Calculated properties

compound & space group & theory & DOS at E_F [per eV per atom] \\
\hline
Ga5Cu3Sr2 & P-4m2 & r²SCAN & 0.33 \\
La2Rh3PtP4 & P-4m2 & r²SCAN & 0.45 \\
LaNi4Sn & Cmmm & r²SCAN & 0.83 \\
SrYRh4 & F-43m & r²SCAN & 0.69 \\
LaCaBa2S4 & P2/m & r²SCAN+rVV10 & 0.25 \\
AlGa2PtCa & Imm2 & r²SCAN & 0.36 \\
MgAuZn & P-62m & r²SCAN & 0.23 \\
Ga2IrRuSr & I-4m2 & r²SCAN & 0.56 \\
Mo4GaSiC2 & P-6m2 & r²SCAN & 0.51 \\
Cu2LaSbAs & P4/nmm & r²SCAN & 0.20 \\
Hf2Mn5B4 & Fmmm & r²SCAN & 0.46 \\
Fe2LuSi2 & I4/mmm & r²SCAN & 0.30 \\
Am2CuFrS4 & Cmcm & r²SCAN+rVV10 & 0.63 \\
GaZn3Sc6 & P2_1/m & r²SCAN & 0.81 \\
Cu5Nd5O13 & P2/m & r²SCAN & 0.12 \\
GaMn12Y2Ge11 & P6mm & r²SCAN & 0.33 \\
Sn2RuHf6 & P-62m & r²SCAN & 0.81 \\
ZnBi2F11 & Ibam & r²SCAN & 0.13 \\
RhRuCaP2 & I-4m2 & r²SCAN & 0.36 \\
VCrMn2Se6 & R3 & r²SCAN & 0.40 \\
Zn3Au2Pd2 & C2/m & r²SCAN & 0.23 \\
CrMoHf & Imma & r²SCAN & 0.56 \\
Ga5Co10Mn4Cr & R-3m & r²SCAN & 0.50 \\
PdRhZr6 & R-3 & r²SCAN & 0.99 \\